Computed values

Within PBE, gamma-TiCu (P4/nmm) is found to have a mean density of states in a window of roughly ±0.2 eV centred on E_F of 0.603 states/eV per atom and an average Fermi velocity of 3.902 10⁵ m/s.
WMoCSi (P3m1) was studied in r2SCAN, where its mean density of states in a window of roughly ±0.2 eV centred on E_F equals 0.313 states/eV per atom, its average Fermi velocity equals 4.602 10⁵ m/s, its direction-averaged Drude plasma frequency equals 3.926 eV, its intraband plasma energy for polarisation parallel to the basal plane equals 3.389 eV, its bare c-axis plasma frequency ω_p,c equals 4.824 eV and its product of resistivity and electron mean free path, averaged over directions equals 16.27 10⁻¹⁶ Ω m².
Within WC, CsCl-type RhIn (Pm-3m) is found to have a mean density of states in a window of roughly ±0.2 eV centred on E_F of 0.626 states/eV per atom and an average Fermi velocity of 3.956 10⁵ m/s.
sodium zinc antimonide (NaZnSb) (P4/nmm) ((001) biaxial strain, ε = +2%) was studied in PW91, where its mean density of states in a window of roughly ±0.2 eV centred on E_F equals 0.135 states/eV per atom.
In2PAs (R-3m) was studied in PBEsol, where its mean density of states in a window of roughly ±0.2 eV centred on E_F equals 0.527 states/eV per atom, its average Fermi velocity equals 7.176 10⁵ m/s, its isotropic shear modulus μ (Hill approximation) equals 32.45 GPa, its VRH Young's modulus equals 85.43 GPa, its C11 equals 119.7 GPa and its C12 equals 50.71 GPa.
Mo3Ir intermetallic (P-6m2) was studied in PBEsol, where its mean density of states in a window of roughly ±0.2 eV centred on E_F equals 0.940 states/eV per atom, its average Fermi velocity equals 4.169 10⁵ m/s, its direction-averaged Drude plasma frequency equals 6.270 eV, its intraband plasma energy for polarisation parallel to the basal plane equals 6.734 eV, its bare c-axis plasma frequency ω_p,c equals 5.222 eV and its product of resistivity and electron mean free path, averaged over directions equals 6.853 10⁻¹⁶ Ω m².
B19 MoIr (Pmma) was studied in r2SCAN, where its mean density of states in a window of roughly ±0.2 eV centred on E_F equals 0.654 states/eV per atom, its average Fermi velocity equals 5.912 10⁵ m/s, its direction-averaged Drude plasma frequency equals 6.990 eV and its product of resistivity and electron mean free path, averaged over directions equals 6.790 10⁻¹⁶ Ω m².
Within PBEsol, CdSnS2 (R3m) (on the lattice of CdZnS2) is found to have a mean density of states in a window of roughly ±0.2 eV centred on E_F of 0.438 states/eV per atom and an average Fermi velocity of 4.673 10⁵ m/s.
Within PBE, YNi2B2C (I4/mmm) is found to have a mean density of states in a window of roughly ±0.2 eV centred on E_F of 0.505 states/eV per atom.
Within PBEsol, the lanthanum gold germanide LaAuGe (P6_3mc) (P = 1.5 GPa) (remark: doubtful) is found to have a mean density of states in a window of roughly ±0.2 eV centred on E_F of 0.162 states/eV per atom.
Hf2TiCN2 (P-3m1) was studied in PBEsol, where its mean density of states in a window of roughly ±0.2 eV centred on E_F equals 0.335 states/eV per atom, its isotropic shear modulus μ (Hill approximation) equals 186.5 GPa, its VRH Young's modulus equals 454.8 GPa, its C11 equals 511.8 GPa, its C12 equals 141.2 GPa and its C13 equals 159.3 GPa.
Within PBEsol, MoTaCN (P4/mmm) is found to have a mean density of states in a window of roughly ±0.2 eV centred on E_F of 0.609 states/eV per atom and an average Fermi velocity of 5.600 10⁵ m/s.